Computed values

optB88-vdW predicts that Ta$_{3}$In in Pm$\bar{3}$n has a density of states within about 0.4 eV of the Fermi energy of 1.240 states/eV per atom.
DFT-PBEsol gives Ag$_{2}$CuSn in P4/mmm a density of states within about 0.4 eV of the Fermi energy of 0.309 states/eV per atom.
BEEF-vdW predicts that InSnGaTe$_{3}$ in Fmm2 has a density of states within about 0.4 eV of the Fermi energy of 0.481 states/eV per atom.
DFT-PBEsol predicts that Sr$_{2}$Ga$_{3}$ in Fdd2 has a density of states within about 0.4 eV of the Fermi energy of 0.538 states/eV per atom.
DFT-PBEsol gives a neutral Ta vacancy in Ti2TaB6 in P-31m (54-atom cell) a density of states within about 0.4 eV of the Fermi energy of 0.167 states/eV per atom.
DFT-r2SCAN gives Nb substituting for Si in A15 Mo3Si in Pm-3n (1 in 8) a density of states within about 0.4 eV of the Fermi energy of 0.524 states/eV per atom.
vdW-DF-cx gives Mn5Si3-type Y$_{5}$Si$_{3}$ a density of states within about 0.4 eV of the Fermi energy of 0.660 states/eV per atom.
mBEEF gives a neutral Pd-on-Nb antisite (site 2 of 4) in Nb$_{4}$IrPd$_{3}$Si$_{4}$ in Pm (24-atom supercell) a density of states within about 0.4 eV of the Fermi energy of 0.499 states/eV per atom.
optB88-vdW gives Sc2Pt5Ge in Pbam a density of states within about 0.4 eV of the Fermi energy of 0.584 states/eV per atom.
DFT-r2SCAN gives Zr$_{2}$CrWTa$_{4}$C$_{8}$ in P$\bar{1}$ a density of states within about 0.4 eV of the Fermi energy of 0.297 states/eV per atom, a near-E$_{F}$ spin polarization of -1.84 %, a maximum atom-resolved spin moment of 2.386 μ_B and an enthalpy of mixing ΔH$_{mix}$ from the C2/m end members ZrCrTa$_{2}$C$_{4}$ and ZrWTa$_{2}$C$_{4}$ of -4.445 meV atom⁻¹.
OFR2 gives a neutral Sn vacancy in Zr$_{5}$Sn$_{3}$S in P6$_{3}$/mcm (36-atom supercell) a density of states within about 0.4 eV of the Fermi energy of 0.593 states/eV per atom.
r2SCAN+SOC gives a neutral Rh-on-Au antisite in Rh$_{5}$AuIn$_{4}$ in P4/mmm (40-atom supercell) a density of states within about 0.4 eV of the Fermi energy of 0.578 states/eV per atom.
DFT (LDA) predicts that a Ni-on-Co substitution in U$_{2}$Co$_{3}$Si in P6$_{3}$/mmc (16.7% Ni doping) has a density of states within about 0.4 eV of the Fermi energy of 1.570 states/eV per atom.
DFT-r2SCAN predicts that a neutral Ni-on-Cu antisite in Ni$_{5}$CuGe$_{2}$ in Pbam (32-atom supercell) has a density of states within about 0.4 eV of the Fermi energy of 0.489 states/eV per atom.
DFT-r2SCAN gives Sc$_{6}$PtCu$_{5}$ in Cmmm a density of states within about 0.4 eV of the Fermi energy of 0.657 states/eV per atom.
BEEF-vdW gives neutral interstitial Co in Zr$_{6}$CoAs$_{2}$ in P31m (27-atom supercell) a density of states within about 0.4 eV of the Fermi energy of 0.833 states/eV per atom.
DFT-PBEsol gives a neutral La vacancy in LaPd$_{6}$Bi in P4/mmm (32-atom supercell) a density of states within about 0.4 eV of the Fermi energy of 0.485 states/eV per atom.
AM05 predicts that Ca$_{2}$Au$_{4}$Ga$_{3}$Sn in P$\bar{4}$m2 has a density of states within about 0.4 eV of the Fermi energy of 0.402 states/eV per atom.
DFT-r2SCAN gives a Pb-on-Ag substitution in AuAg$_{2}$In in I4/mmm (1-in-18 replacement) a density of states within about 0.4 eV of the Fermi energy of 0.276 states/eV per atom.
DFT-r2SCAN predicts that a P-on-Se substitution in CoSe in R3m (1-in-15 replacement) has a density of states within about 0.4 eV of the Fermi energy of 0.674 states/eV per atom.
DFT-r2SCAN gives Pt substituting for Ir in MgMoIr2 in P4/mmm (1 in 16) a density of states within about 0.4 eV of the Fermi energy of 0.513 states/eV per atom.
OFR2 predicts that a neutral Co vacancy (next to 6 Co) in TiTa3Co7Cu in P3m1 (36-atom cell) has a density of states within about 0.4 eV of the Fermi energy of 1.389 states/eV per atom, a near-E$_{F}$ spin polarization of -17.90 %, a net spin magnetic moment per cell of 15.4 μ_B and a maximum atom-resolved spin moment of 1.090 μ_B.
DFT-r2SCAN predicts that Fe$_{5}$Co$_{3}$B$_{4}$ in Amm2 has a density of states within about 0.4 eV of the Fermi energy of 0.547 states/eV per atom, a near-E$_{F}$ spin polarization of -53.96 % and a maximum atom-resolved spin moment of 2.635 μ_B.
r2SCAN+rVV10 gives a neutral Al-on-Pt antisite in Co2PtNiAl4 in R-3m (32-atom cell) a density of states within about 0.4 eV of the Fermi energy of 0.257 states/eV per atom, a near-E$_{F}$ spin polarization of 8.43 % and a maximum atom-resolved spin moment of 1.239 μ_B.